Computed values

formula	symmetry	system	theory	remark	isotropic part of the ²⁹Si hyperfine tensor [MHz]	silicon-29 dipolar hyperfine coupling constant (A∥ − A_iso)/2 [MHz]
diamond cubic Si	Fd-3m	In on Si's site next to interstitial Si, charge 0, spin 1/2, about Cs symmetry, nucleus: Si with 5 Si at 2.33 to 2.56 Å, 2.56 Å from the atom with the most spin, mean of 2 alike	HSE	probably depends on the cell's size; the isotropic part lacks core polarization	-33.5	-1.33
sinoite (Si2N2O)	-	Fe-for-Si substitution (FeSi), charge -1, spin 5/2, about C1 symmetry, nucleus: Si with 1 O at 1.63 Å and 3 N at 1.67 to 1.74 Å, 2.98 Å from the atom with the most spin, mean of 2 alike	r2SCAN on HSE06 geometries	the isotropic part lacks core polarization	-3.44	-0.57
β-Si3N4	-	Si-on-N antisite neighboring H in an interstitial position (Si_N–H_i), charge -1, spin 1/2, on the N site with 3 Si at a mean 1.74 Å, about C1 symmetry, nucleus: Si with 4 N at 1.71 to 1.74 Å, 4.75 Å from the atom with the most spin	DD-PBE0 on HSE06 geometries	this charge is never the stable one; the isotropic part lacks core polarization	-21.6	-1.23
zinc-blende Si0.5Ge0.5	-	Cu-for-Si substitution (CuSi), an ordered alloy, charge 0, spin 1/2, about Cs symmetry, nucleus: Si with 4 Ge at 2.40 Å, 6.07 Å from the atom with the most spin	r2SCAN on HSE06 geometries	not the lowest state that a search found; not HSE06's ground state; probably depends on the cell's size; a mean over unlike nuclei or directions; sensitive to the k-mesh; the isotropic part lacks core polarization	-7.83	-2.05